Calculated properties

compound & symmetry & system & theory & remark & result \\
\hline
Fr4Br3I & Cmmm & - & PBEsol & - & G$_{VRH}$ 4.95 GPa; Young's modulus (Voigt–Reuss–Hill average) 13.00 GPa; Voigt-Reuss-Hill Poisson ratio ν$_{VRH}$ 0.313; aggregate compressional wave velocity V$_P$ 1.897 km/s; shear sound speed (polycrystalline) 0.990 km/s \\
NaSrBi & F-43m & - & PBEsol & doubtful & hole effective mass (harmonic mean over directions) 2.914 m_0 \\
La$_2$Ge$_2$Se & R-3m & - & HSE06 & without LO-TO splitting & highest Γ-point phonon frequency 179 cm-1 \\
kesterite CZGS & No. 82 & -3% biaxial strain in the (110) plane & HSE06 & - & lowest q = 0 optical phonon frequency ν$_{opt}$ (minus sign if imaginary) 67.93 cm-1 \\